Within r2SCAN meta-GGA, orthorhombic Pd2RhTi2 [#63] is found to have an absorptive part of the interband relative permittivity at 3 eV of 26 and an absorptive part of the interband relative permittivity at 5 eV of 10.

Within r2SCAN meta-GGA, hexagonal GaAu3Sr [#194] is found to have a DOS at EF with SOC of 0.33 per eV per atom.

Within r2SCAN+U, orthorhombic Ta10CoBa4O30 [#44] is found to have a ⟨V_Bader⟩(Ba) of 22.7 Å³, a ⟨V_Bader⟩(Co) of 10.2 Å³, a ⟨V_Bader⟩(Ta) of 9.0 Å³ and a ⟨V_Bader⟩(O) of 13.7 Å³.

Within r2SCAN meta-GGA, orthorhombic NiCoV2Nb2 [#38] is found to have a net magnetic moment μ of 0.00 μ_B/atom.

trigonal V2ZrBaO8 [#164] was studied in r2SCAN meta-GGA, where its effective mass of electrons equals 1.40 m_e.

Within r2SCAN meta-GGA, monoclinic Pd3NiGe4 [#6] is found to have a B0 of 140 GPa.

monoclinic PtCo5La12 [#12] was studied in r2SCAN+rVV10, where its total spin magnetic moment with spin-orbit coupling equals 0.89 μB per formula unit.

Within r2SCAN+U, triclinic Fe15O16 [#1] is found to have an effective electron mass along a direction 2° from [010] of 4.3 m_e and a mn* at 2° to the bc-plane normal of 6.7 m_e.